Computed values

- ordered PbHf₀.₅Zr₀.₅O₃ [Imm2]: PBEsol (remark: doubtful: the cell and its end members may not have kept one structure) alloy formation enthalpy from the Amm2 parent compounds PbZrO₃ and PbHfO₃ 0.210 meV per atom